First-principles data

| Formula | System | Functional | Remark | Result |
|---|---|---|---|---|
| near-interfacial V_O defect containing 2 added H atoms, a-HfO$_{2}$ on a-InGaZn$_{4}$O$_{7}$ | 0.2 Å into the amorphous HfO2 from interface 1 | r2SCAN | one site in one model; one charge is only metastable; a nearby site is lower; a lower state of another sort isn't counted; includes a wider rearrangement of the stack; the same calculation in HSE06 missed its lab check | (+2/0) charge transition level above the VBM of amorphous InGaZn$_{4}$O$_{7}$ 2.75 eV |
| Ge on Zn's site with added H near the interface of amorphous Al2O3 on amorphous InGaZn4O7 | 2.3 Å into the amorphous InGaZn4O7 from interface 1 | HISS | one site in one model; one charge is only metastable; the glass itself may hold the carrier; includes a wider rearrangement of the stack; its depth differs with its charge; the same calculation in HSE06 missed its lab check | (+3/+2) charge transition level above the VBM of amorphous InGaZn$_{4}$O$_{7}$ 3.65 eV |